Computed values

MACE-MPA-0 (machine-learned potential) run on NbZr2W3N6 (P3m1) finished: G_Hill = 47.15 GPa, polycrystalline Young's modulus (Hill) = 132.9 GPa, elastic stiffness c11 = 355.4 GPa, elastic stiffness c12 = 289.7 GPa, elastic stiffness c13 = 183.8 GPa, elastic stiffness c33 = 259.9 GPa
LAK run on BaHF (F-43m) finished: G_Hill = 23.53 GPa, polycrystalline Young's modulus (Hill) = 60.27 GPa, elastic stiffness c11 = 73.99 GPa, elastic stiffness c12 = 31.70 GPa, elastic stiffness c44 = 25.27 GPa
PET-OMAD-S (machine-learned potential) run on Ag-Bi compound Ag3Bi (Pm-3m, No. 221) finished: G_Hill = 23.12 GPa, polycrystalline Young's modulus (Hill) = 63.41 GPa, elastic stiffness c11 = 109.2 GPa, elastic stiffness c12 = 68.64 GPa, elastic stiffness c44 = 25.23 GPa, Hill-averaged Poisson ratio = 0.371
PET-MAD-S 1.6 (machine-learned potential) run on indium beryllium arsenide (InBeAs) (P63/mmc, No. 194) finished: G_Hill = 16.24 GPa, polycrystalline Young's modulus (Hill) = 42.67 GPa, elastic stiffness c11 = 120.7 GPa, elastic stiffness c12 = 43.06 GPa, elastic stiffness c13 = 18.87 GPa, elastic stiffness c33 = 29.74 GPa
MACE-MPA-0 (machine-learned potential) run on Sn3SiO8 (R-3, No. 148) finished: G_Hill = 113.6 GPa, polycrystalline Young's modulus (Hill) = 293.1 GPa, elastic stiffness c11 = 418.0 GPa, elastic stiffness c12 = 174.2 GPa, elastic stiffness c13 = 119.1 GPa, elastic stiffness c33 = 440.4 GPa
PET-OMat-S (machine-learned potential) run on La4Ga2N5 (C2/m) finished: G_Hill = 35.80 GPa, polycrystalline Young's modulus (Hill) = 94.82 GPa, Hill-averaged Poisson ratio = 0.325, vL (polycrystal) = 4.629 km/s, transverse sound velocity vt of the polycrystalline aggregate = 2.359 km/s, Debye characteristic temperature from elastic data = 300.5 K
PET-OMat-S (machine-learned potential) run on TiVW2 (P2/m) finished: G_Hill = 52.41 GPa, polycrystalline Young's modulus (Hill) = 145.0 GPa, Hill-averaged Poisson ratio = 0.383, vL (polycrystal) = 4.712 km/s, transverse sound velocity vt of the polycrystalline aggregate = 2.049 km/s, Debye characteristic temperature from elastic data = 276.2 K
PET-OMat-S (machine-learned potential) run on ScIn3Ga2N6 (Cm) finished: G_Hill = 62.23 GPa, polycrystalline Young's modulus (Hill) = 161.3 GPa, Hill-averaged Poisson ratio = 0.296, vL (polycrystal) = 6.029 km/s, transverse sound velocity vt of the polycrystalline aggregate = 3.245 km/s, Debye characteristic temperature from elastic data = 443.8 K